First-principles data

Formula  Space group  Functional  Remark  Energy of mixing ΔE_mix (reference states: ScNi₂Pt₂Au and ScNi₂Pt₂Zn, both in space group Imm2) [meV atom⁻¹]
Sc2Ni4Pt4ZnAu  Pmm2  BEEF-vdW  doubtful: it includes the strain energy of another functional's geometry  -6.943